{"formula": "SrTiIrIn", "sg": "F-43m", "xc": "GGA-PBEsol", "D_calc [g/cm3]": 9.603, "average nearest-neighbor distance ⟨d_NN⟩ [Å]": 2.918, "a [Å]": 6.739, "Sr-site bond length averaged over the 8 nearest neighbours [Å]": 2.918}
{"formula": "ZrRuFeSi", "sg": "F-43m", "xc": "AM05", "remark": "doubtful: the gap is so narrow that the bands may be inverted", "harmonic mean of the directional hole effective masses [mₑ]": 0.204}
{"formula": "ScPdCu4", "sg": "F-43m", "xc": "PET-OMat-S (machine-learned potential)", "bulk modulus B_0 [GPa]": 127}
{"formula": "FeVF6", "sg": "Fm-3m", "case": "on the lattice of FeNbF6", "xc": "GGA-PBEsol", "remark": "doubtful: the cells may be in different spin or electronic states, so their differences needn't come from the stated change; without LO-TO splitting", "highest-frequency Γ mode without LO–TO splitting [1/cm]": 414}
{"formula": "CsNaHgO2", "sg": "I4mm", "xc": "TASK", "average electron effective mass [mₑ]": 0.96}
{"formula": "Co3PdN", "sg": "Pm-3m", "xc": "PET-OMat-S (machine-learned potential)", "longitudinal sound velocity v_l (polycrystalline) [km/s]": 5.930, "transverse sound velocity v_t of the polycrystalline aggregate [km/s]": 3.120, "elastic Debye temperature θ_D [K]": 467.7}
{"formula": "Zr2AuCu", "sg": "P4/mmm", "xc": "PET-OMat-S (machine-learned potential)", "remark": "doubtful: it relaxed to a cell whose proportions differ from the given one's by over 8%", "lowest zone-center optical phonon frequency (negative if imaginary) [1/cm]": 76.83}
{"formula": "Cs4HCl2Br", "sg": "P2/m", "xc": "r²SCAN", "lowest zone-center optical phonon frequency (negative if imaginary) [1/cm]": 25.78, "average high-frequency dielectric constant": 2.442, "mean long-wavelength refractive index": 1.563}